{"formula": "Ti2MoPd", "sg": "P4/mmm, No. 123", "case": "molybdenum-site hafnium (Hf_Mo), 1 out of 8", "xc": "MS0", "density of states N(E) averaged over approximately E_F ± 0.4 eV [states/eV per atom]": 0.724}
{"formula": "(010) HfTi2Se surface", "sg": "Cmcm, No. 63", "case": "film 14.6 angstroms in thickness", "xc": "rev-vdW-DF2", "remark": "doubtful: it includes the strain energy of another functional's geometry", "surface energy σ [J/m2]": 2.28}
{"formula": "Pb4SnSSe4", "sg": "I4/m", "xc": "DFT-r2SCAN", "volume [Å^3/atom]": 28.5}
{"formula": "SnGeO3", "sg": "P21/c, No. 14", "case": "two-dimensional (2D) nanosheet, 2-layer slab", "xc": "DFT-HSE06", "effective mass of electrons [m0]": 0.64}
{"formula": "beta-SrGeP2O8", "case": "phosphorus-site silicon (Si_P), 1 out of 8", "xc": "DD-RSH-CAM", "remark": "doubtful", "calculated largest eigenvalue gap in the neighborhood of the Fermi level [eV]": 5.744}
{"formula": "Ni2In3", "sg": "P-3m1, No. 164", "case": "indium-site titanium (Ti_In) (11-fold site), 1 out of 18", "xc": "DFT-r2SCAN", "cell parameter a [angstrom]": 4.374, "c-axis length [angstrom]": 5.276, "average nearest-neighbor distance at the 11-coordinate dopant site [angstrom]": 2.813, "atomic volume change ΔΩ/Ω_0 [%]": -0.618}
{"formula": "(110) V2NbTa2C5 surface", "sg": "I4/mmm, No. 139", "case": "film 4.3 angstroms in thickness", "xc": "optB88-vdW", "work function Φ [eV]": 3.63}
{"formula": "CaZnGe", "sg": "P-6m2", "xc": "MACE-MPA-0 (machine-learned potential)", "bulk elastic modulus [GPa]": 46}
{"formula": "Nb14ZnSn", "sg": "P4/mmm, No. 123", "case": "neutral niobium vacancy (V_Nb) (site 1 of 5), 32 atoms per supercell", "xc": "DFT-PBEsol", "density of states N(E) averaged over approximately E_F ± 0.4 eV [states/eV per atom]": 1.015}
{"formula": "(100) Sc3SnO surface", "sg": "P4/mbm, No. 127", "case": "film 9.2 angstroms in thickness", "xc": "DFT-HSE06", "remark": "doubtful: it includes the strain energy of another functional's geometry", "surface energy σ [J/m2]": 1.28}
{"formula": "(010) ZrCoGa2 surface", "sg": "Cmcm, No. 63", "case": "film 9.4 angstroms in thickness", "xc": "DFT-HSE06", "remark": "doubtful: it includes the strain energy of another functional's geometry", "surface energy σ [J/m2]": 1.88}
{"formula": "W3Pd", "sg": "Pm-3n, No. 223", "xc": "DFT-r2SCAN", "Poisson's ratio (Hill)": 0.351, "longitudinal wave velocity of the polycrystalline aggregate [km s⁻¹]": 4.949, "v_t (polycrystal) [km s⁻¹]": 2.369, "Debye temperature from elastic wave velocities [K]": 317.1}
{"formula": "MgAu4Zn2Al", "sg": "R-3m, No. 166", "xc": "DFT-r2SCAN", "formation energy per atom [eV/atom]": -0.36}
{"formula": "In3GaAs4", "sg": "P-4m2", "case": "Sn substituting for In (site 3 of 3), 1 in 12", "xc": "DFT-PBEsol", "calculated energy of the lowest unoccupied state relative to the highest occupied state [eV]": 0.000}
{"formula": "(010) TiSi3C4 surface", "sg": "Cm, No. 8", "case": "film 6.3 angstroms in thickness", "xc": "DFT-PBEsol", "surface energy σ [J/m2]": 2.26}
{"formula": "Sc2PtPdGa4", "case": "(010) film, about 8 Å thick (on the ordered crystal's own axes), with In for the outermost Ga", "xc": "DFT-r2SCAN", "work function Φ [eV]": 4.31}
{"formula": "HfZrS2Se2", "sg": "C2/m, No. 12", "case": "two-dimensional (2D) nanosheet, 1-layer-thick film", "xc": "SCAN+rVV10", "conduction band minimum below the vacuum level [eV]": 5.16}
{"formula": "HfZrCSi", "case": "(110) film, about 12 Å thick (on the ordered crystal's own axes), with Ti for the outermost Si", "xc": "DFT-PBEsol", "density of states N(E) averaged over approximately E_F ± 0.2 eV [states/eV per atom]": 0.596, "spin polarisation near the Fermi level [%]": -4.78, "maximum atom-resolved spin moment [μB]": 0.997}
{"formula": "Sr2RuRhGe2", "sg": "P-4m2", "case": "neutral Sr vacancy, 24-atom cell", "xc": "DFT-r2SCAN", "density of states N(E) averaged over approximately E_F ± 0.4 eV [states/eV per atom]": 0.425}
{"formula": "HfSnPtSe6", "case": "neutral hafnium antisite on the tin site (Hf_Sn) in a sheet, 36 atoms per supercell", "xc": "DFT-HSE06", "calculated largest eigenvalue gap in the neighborhood of the Fermi level [eV]": 1.579, "calculated energy of the lowest unoccupied state relative to the highest occupied state [eV]": 1.579}
{"formula": "Sc5InAl2", "sg": "I4/mcm, No. 140", "case": "neutral scandium vacancy (V_Sc) (12-fold site), 32-atom host supercell, chemical potentials taken from the elemental phases", "xc": "DFT-r2SCAN", "E_form [eV]": 2.32}
{"formula": "ZrSnS2Te2", "sg": "P3m1, No. 156", "case": "tin-site gallium (Ga_Sn) (next to 6 S), 1 out of 8", "xc": "r²SCAN+rVV10", "substitution energy E_sub [eV]": 0.01}
{"formula": "Co11Si5", "sg": "Pm-3m, No. 221", "xc": "DFT-r2SCAN", "remark": "doubtful", "formation energy per atom [eV/atom]": -0.30}
{"formula": "MnZn2O3", "sg": "Cc, No. 9", "case": "neutral manganese vacancy (V_Mn), 36-atom host supercell, chemical potentials taken from the elemental phases", "xc": "r²SCAN+rVV10", "E_form [eV]": 4.33}
{"formula": "Pt3NiO8", "case": "neutral nickel antisite on the platinum site (Ni_Pt) in a sheet, 36 atoms per supercell", "xc": "DFT (LDA)", "E_vac − E_VBM [eV]": 7.41}
{"formula": "GeP", "case": "neutral P vacancy in a sheet, 48-atom cell, P-rich", "xc": "DFT-PBEsol", "remark": "doubtful: a missing or small moment may come from starting with too little spin, or none", "E_form [eV]": 1.96}
{"formula": "Rh4P4SeS3", "sg": "R3, No. 146", "xc": "DFT-r2SCAN", "hole effective mass (harmonic mean over directions) [m0]": 0.435, "median of the optical transition energies [eV]": 3.566, "mixing energy relative to RhPSe and RhPS in the P213 structure [meV atom⁻¹]": 10.98}
{"formula": "FeRhCoGa", "sg": "F-43m", "case": "Zn substituting for Ga, 1 in 8", "xc": "DFT-PBEsol", "total spin moment per cell [μB]": 38.35, "maximum atom-resolved spin moment [μB]": 3.010}
{"formula": "VPtPd6", "sg": "P4/mmm, No. 123", "xc": "DFT-PBEsol", "magnetic moment [Bohr magnetons per atom]": 0.04}
{"formula": "(100) Co2ZrGe2 surface", "sg": "I4/mmm, No. 139", "case": "film 3.8 angstroms in thickness", "xc": "DFT-HSE06", "calculated band-gap energy [eV]": 0.00}
{"formula": "LaIrCoO6", "sg": "P312, No. 149", "case": "neutral hydrogen in an interstitial position (H_i), 27 atoms per supercell", "xc": "r²SCAN+rVV10", "remark": "doubtful: the average over energy may be far from the value at the Fermi level itself, and can even change the other way", "density of states N(E) averaged over approximately E_F ± 0.4 eV [states/eV per atom]": 0.301}
{"formula": "LaIrO4", "sg": "P21/c, No. 14", "xc": "MS-B86bl", "remark": "doubtful: it includes the strain energy of another functional's geometry", "formation energy per atom [eV/atom]": -1.70}